| compound | case | theory | remark | result |
|---|---|---|---|---|
| 4H-SiC(0001), with one OH on each top Si atom | ordered monolayer of the aminosilane C16H21NSi (O-H* + R-SiMe2(NMe2) → O-SiMe2R* + HNMe2, R = biphenyl-4-yl) | BEEF-vdW on rev-vdW-DF2 geometries | this kind of calculation missed its lab check; on the hexagonally stacked one of this polytype's two terraces; at one density or more, the reference surface relaxed to a lower form | packing density with the lowest energy per molecule (out of 2.04, 2.44 and 3.05) 2.04 molecules/nm² |
| antiferrodistortive strontium titanate | Pt_Ti center, charge +1, spin 1/2, about C1 symmetry, nucleus: O with 1 Pt at 1.93 Å, 1 Ti at 2.07 Å and 2 Sr at 2.65 to 2.68 Å, 1.93 Å from the atom with the most spin | DFT-HSE06 | some of the distortion may be the host's own | principal ¹⁷O hyperfine value (smallest in size) 11.9 MHz; principal ¹⁷O hyperfine value (middle in size) 13.0 MHz; principal ¹⁷O hyperfine value (largest in size) -59.4 MHz; core-polarization part of the isotropic ¹⁷O hyperfine coupling 19.7 MHz |
| an adlayer of atomic C on Al/Cu-terminated θ-CuAl2(101) | 1.41 nm² cell | r2SCAN+rVV10//rev-vdW-DF2 | not checked against measurements; the surface itself rearranges | mean formation energy per adsorbate (0.7 per nm², against CH4(g) and H2(g)) 2.41 eV |
| near-interface O interstitial at Al2SiO5 on GaN(0001) | 0.0 Å into the amorphous Al2SiO5 from interface 2, the N face, (000-1), of GaN against Al2SiO5, bonded to 1 Al + 3 Ga at charge +2, bonded to 1 Ga + 2 Si at charge -2, Fermi level at the VBM of GaN, against O2 molecules | DFT-r2SCAN | one site in one model; includes a wider rearrangement of the stack; the defect moves or rebonds away from this site; its depth differs with its charge; not checked against measurements | formation energy (charge +2) -2.16 eV |